crystal	system	functional	Ru-C internuclear distance for the bond broken in going from reactants to products [Å]	Ru-C Mayer bond order (bond broken by the reaction)	H-O internuclear distance for the bond broken in going from reactants to products [Å]	H-O Mayer bond order (bond broken by the reaction)	Ru-O bond distance (bond that forms during the reaction) [Å]	ruthenium-oxygen bond order from Mayer analysis for the bond that the reaction forms
intermediate of the gas-phase reaction Ru(C2H5)Cp(CO)2 + Si(OH)(CH3)(OSiH3)2 → Ru(OSi(CH3)(OSiH3)2)Cp(CO)2 + C2H6	singlet, in which the incoming O or N is bound to a CO's carbon, off the path; second reactant: a molecular model of a silanol beside a methyl; surface modeled: a low-k organosilicate	ωB97X-D3(BJ)	2.58	0.25	3.44	0.00	2.88	0.00